crystal; symmetry; case; theory; remark; result
a Si vacancy near the interface of pseudomorphic Si0.75Ge0.25 on Si(001); -; 0.7 Å into the Si0.75Ge0.25 from interface 1, at a site bonded to 1 Ge + 3 Si; hybrid DFT (HSE06); "one site in one model; this method missed its lab check"; "0/-1 CTL relative to the Si0.75Ge0.25 VBM 0.48 eV; trap depth below the Si0.75Ge0.25 conduction band edge, 0/-1 transition 0.43 eV; Et − Ev (0/-1), Si 0.74 eV; depth of the (0/-1) transition level below the Si conduction band edge 0.39 eV; -1/-2 CTL relative to the Si0.75Ge0.25 VBM 0.69 eV; trap depth below the Si0.75Ge0.25 conduction band edge, -1/-2 transition 0.22 eV"
gas-phase dissociative ionization e⁻ + InCp → In + Cp⁺ + 2 e⁻; -; -; PBE0-D3(BJ)//ωB97X-D3(BJ); not checked against measurements; 0 K thermochemical limit for the reaction 11.37 eV
bare α-Al2O3(0001); -; "surface O atom (bonded to 3 Al, and to Hf of the adsorbate; level with the adsorbate-free surface's top heavy atom; one of 3 alike) beside intact adsorbed Hf(NEtMe)4, coverage 0.73 per nm²"; r2SCAN+rVV10; -; "shortest O–Al bond length 1.78 Å; longest O–Al bond 1.97 Å; length of the O-Hf bond to the adsorbed species 2.38 Å"
amorphous ternary oxide containing gallium and zinc in a mole ratio of 1 to 2; -; "O atom (neighbours Ga at 1.87 Å (which has 4 O), Ga at 1.88 Å (4 O), Ga at 1.99 Å (4 O); 2.62 Å from the defect) at an O vacancy (charge +1; the missing O was bonded to 1 Ga and 2 Zn; nearest metals Ga at 1.8 Å, Zn at 2.1 Å, Zn at 2.3 Å, Zn at 3.2 Å and Ga at 3.4 Å)"; LAK on r2SCAN geometries; "not checked against measurements; a learned potential made the glass; it may ionize in a larger cell; this form is never the stable one in HSE06"; "¹⁷O Fermi contact term -117 MHz; smallest-magnitude principal value of the ¹⁷O hyperfine tensor -107 MHz; ¹⁷O hyperfine coupling Ayy (intermediate-magnitude principal value) -108 MHz; ¹⁷O hyperfine coupling Azz (largest-magnitude principal value) -135 MHz"
gaseous AlCl2⁻; -; singlet, anion of: aluminium dichloride; ωB97X-D3(BJ); -; "Al(center)–Cl(ligand) distance 2.270 Å; θ(Cl–Al–Cl) 98 °"
non-crystalline InGaZnO4; -; "Ga atom (with a share of the trapped electrons; neighbours O at 1.85, 1.88 and 1.89 Å; nearest metal Zn at 2.48 Å; 1.71 Å from the defect) at an O vacancy (charge 0; the missing O was bonded to 1 Ga and 2 Zn; nearest metals Zn at 1.6 Å, Ga at 1.7 Å, Zn at 1.8 Å, Zn at 2.7 Å and Zn at 3.3 Å)"; r2SCAN ΔSCF; "not checked against measurements; a learned potential made the glass"; Ga 2p core-level binding energy shift relative to the Ga average in the defect-free film -0.42 eV
reaction Al(iPr-amd)Cl* → AlCl* + iPr-amd* on Al/Ni-terminated NiAl(110); -; iPr-amd: N,N'-diisopropylacetamidinate; RPBE//rev-vdW-DF2; "the saddle has no imaginary mode on a rigid slab; DFT didn't follow the whole path"; activation energy from the adsorbed reactant 1.71 eV
removal of CO from gaseous Ir(CO)(NH3) to leave Ir(NH3); -; -; ωB97M-V//ωB97X-D3(BJ); not checked against measurements; D_0 3.25 eV
amorphous phase of In-Ga-Zn-O with 1:2:1 cation stoichiometry; -; "O atom (neighbours In at 2.09 Å (which has 4 O), In at 2.11 Å (5 O), Zn at 2.16 Å (4 O), In at 2.25 Å (6 O); 3.73 Å from the defect) at an O vacancy holding one H (charge 0; as H on metal; the missing O was bonded to 1 In and 2 Zn; nearest metals Zn at 1.8 Å, Zn at 1.8 Å, In at 2.6 Å, Ga at 3.3 Å and Ga at 3.7 Å)"; DFT (r2SCAN); "a learned potential made the glass; this form is never the stable one in HSE06"; "atomic s spin population ρs in the PAW sphere 0.007 electrons; p contribution to the atom's net spin in its projector augmented-wave (PAW) sphere 0.063 electrons"
hydroxylated monoclinic HfO2(-111), with 2.3 terminal OH and 2.3 bridging OH per nm²; -; "surface O atom (bonded to 2 H and Hf; donating an H bond to O; 0.1 Å above the adsorbate-free surface's top heavy atom) beside reacted HI (split into I (on Hf) and H (on O)), coverage 0.76 per nm²"; r2SCAN+rVV10; other products may be lower; "shortest O–H bond length 0.96 Å; longest O–H bond 1.00 Å; O-Hf bond distance 2.24 Å; H···O distance of the donated hydrogen bond 1.70 Å"
Al self-diffusion along the Σ3 (111)[1-10] symmetric tilt grain boundary in fcc Al; -; -; DFT (r2SCAN); this method missed its lab check; "formation energy of an Al vacancy, E_f^vac 0.70 eV; formation energy of the Al self-interstitial atom (SIA) 3.37 eV"
amorphous MoO3 with 4.1 OH/nm² (model of the native oxide on Mo); -; "reaction Hf(NMe2)4 → Hf(NMe2)3* + NMe2* (Hf(NMe2)4 = tetrakis(dimethylamido)hafnium) at a full inhibitor layer of aniline (bound by aniline + OH* → C6H6N* + H2O; 2.7 per nm²), 1.46 nm² supercell, gas pressure 10 Pa"; transition-state theory on r2SCAN+rVV10; "not checked against measurements; a structure isn't fully relaxed; from a constrained structure, not a true saddle; one patch of a glass that a learned potential made; the product can fall back, so it assumes a further step that takes 1 s; with estimated vibrations"; "log10 of the net rate per site in s⁻¹ at 150 °C, for this reaction in the absence of competing ones -2.2; log10 of the net rate per site in s⁻¹ at 250 °C, for this reaction in the absence of competing ones -1.7; log10 of the net rate per site in s⁻¹ at 350 °C, for this reaction in the absence of competing ones -3.2"
gas-phase reaction PMe2(NCO) → PMe2 + NCO; -; -; a collision-limit estimate on CCSD(T)//PBE0-D3(BJ); not checked against measurements; "log₁₀ of the upper-bound high-pressure-limit rate coefficient in s⁻¹ at 200 °C -22.7; log₁₀ of the upper-bound high-pressure-limit rate coefficient in s⁻¹ at 300 °C -15.5; log₁₀ of the upper-bound high-pressure-limit rate coefficient in s⁻¹ at 400 °C -10.4"
wet-chemical Si-H bond oxidation by aqueous H2O2 in a SiH(SiH3)2-H cluster representing silicon; -; microsolvated by 3 additional H2O, c(etchant) = 1 mol/L, oxidation in multiple steps; ωB97M-V/C-PCM//B3LYP-D4; this method missed its lab check; "Gibbs free energy barrier at 25 °C (largest rise from the reactants or any preceding minimum) 148.9 kJ mol⁻¹; log10 of the Eyring rate constant per bond (s⁻¹) at 25 °C and 1 M etchant -13.3"
gaseous RuI; -; name: ruthenium monoiodide; ωB97M-V//ωB97X-D3(BJ); -; "energy of the optimised cation relative to the vertically ionised molecule -0.02 eV; anion relaxation energy (E_relaxed − E_neutral geometry) -0.15 eV"
gas-phase dissociative electron attachment e⁻ + InMe(tBu) → InMe + tBu⁻; -; -; B2GP-PLYP-D3(BJ)//ωB97X-D3(BJ); not checked against measurements; 0 K thermochemical limit for the reaction 0.79 eV
SiH2(NHtBu)2 adsorbed on bare C54-TiSi2(001); -; coverage 0.64 per nm², intact; optB88-vdW; "not checked against measurements; the slab relaxes otherwise than in r2SCAN+rVV10; the thin slab distorts; the surface is metastable, as it has a lower form; at best metastable, as a reacted form is lower in r2SCAN+rVV10"; E_slab+ads − E_slab − E_ads,free -1.69 eV
gaseous SiMe(NMe2)3; -; name: tris(dimethylamino)(methyl)silane; B2GP-PLYP-D3(BJ)//ωB97X-D3(BJ); not checked against measurements; "ionisation energy (vertical) 7.66 eV; ionization energy (adiabatic) 7.13 eV"
diamond (C); -; substitutional arsenic atom (AsC), charge 0, spin 1/2, about C3v symmetry, nucleus: C with 4 C at 1.54 to 1.56 Å, 2.93 Å from the atom with the most spin, mean of 3 alike; r2SCAN on HSE06 geometries; "the cell is far too small for this state; in a test radical the isotropic part was over 25% off the all-electron value"; "isotropic ¹³C hyperfine coupling constant 24.2 MHz; axial component b of the carbon-13 hyperfine tensor (A∥ = a + 2b) 0.15 MHz"
W_4/Si(100)-p(2×2), clean, asymmetric dimers; -; best structure from the search, no reaction with the substrate; rev-vdW-DF2; "the same calculation in r2SCAN+rVV10 missed its lab check; may include a change of the surface itself; an atom lies within the surface; a much lower form may have been missed; rests on an intact structure that is metastable against reacting with the surface; the flat form isn't level"; "binding energy per atom relative to isolated adatoms (positive = bound) 1.00 eV; detachment energy of one atom to an isolated adatom 1.75 eV"
unrelaxed (coherent) Si0.5Ge0.5(001)-(2×1) layer with the in-plane lattice of Si, −2.0% strain, H-terminated surface; -; "reaction PH3(g) + H* → PH2* + H2(g) (exchange with a surface group; the two bonds swap partners) at a surface Si atom, in-plane supercell area 2.36 nm²"; transition-state theory on rev-vdW-DF2//r2SCAN+rVV10; "not checked against measurements; one random arrangement of the alloy"; "log10(rate/s⁻¹) per free site from the gas at 1 Torr, 400 °C -10.7; log10(rate/s⁻¹) per free site from the gas at 1 Torr, 600 °C -7.5; log10(rate/s⁻¹) per free site from the gas at 1 Torr, 800 °C -5.4; log10(rate/s⁻¹) per free site from the gas at 1 Torr, 1000 °C -4.0"
one aluminum atom on free-standing monolayer 1H-WS2 with a vacancy of one tungsten and three of its sulfur neighbours (cut from the upper face); -; -; HSE06+rVV10 on r2SCAN+rVV10 geometries; "not checked against measurements; leaving the opening costs more"; "crossing barrier from the upper face to the lower face, with the landed adatom as initial state 1.63 eV; Eb(bottom→top) through the sheet, referenced to the landing site 0.00 eV"
the gas-phase oxidative addition Rh(acac) + H2 → RhH2(acac); -; acac: acetylacetonate; r2SCAN-D4//ωB97X-D3(BJ); "the same calculation in ωB97M-V missed its lab check on activation energies; a ground state's spin is unsure"; enthalpy of the transition state at 298 K relative to the separated reactants for step 2 of 2 on the triplet pathway -77.4 kJ mol⁻¹
AuAl; P21/m; interstitial Al, in an open site, not as a dumbbell, lowest such form found, cell with β = 92°; PBEsol + dilute-defect thermodynamics; not checked against measurements; "E_f^eff (300 °C, stoichiometric) 1.97 eV; apparent activation energy of defect formation at 300 °C for a 0.2 at.% Al excess 1.49 eV; apparent activation energy of defect formation at 300 °C for a 0.2 at.% Au excess 2.46 eV"